Simulation summary

Sn2Ge4SiC [#42], +2.4% [001] uniaxial strain, lateral dimensions fixed by GFN1-xTB (tight binding) => energy relative to the unstrained cell 4.259 meV/atom, uniaxial stress, positive in tension 2.525 GPa
Ga3InP4 [#160] by DFT (PBEsol) (remark: without LO-TO splitting) => top optical phonon 378 cm⁻¹
Zn4SSe2Te [#25] by HSE06 hybrid DFT => volume 23.7 Å³ per atom
MgCa2Te3 [#164] by DFT (PBEsol) => mean electron mass 0.37 electron masses